Simulation summary

BaCaTa2O7 (No. 71) | r2SCAN meta-GGA | average Bader charge of Ba 1.64 e | average Bader charge of Ca 1.63 e | average Bader charge of Ta 3.02 e | average Bader charge of O -1.33 e